Simulation summary

Task: estimate the the study of adsorption in HSE06+D4 (starting from r²SCAN's structures) result for the (130) facet of orthorhombic SrSc₂O₄ (strontium scandium oxide) in Cmcm.
Answer: adsorption energy of F by HSE06+D4 0.666 eV

Q: What does r²SCAN+rVV10 give for orthorhombic RuZnB (ruthenium zinc boride) in Fddd?
A: The net moment is 0.00 μB/atom.